crystal, symmetry, functional, average volume per atom [Å³/atom]
TaNb5As2P4, Imm2, SevenNet-l3i5 (machine-learned potential), 17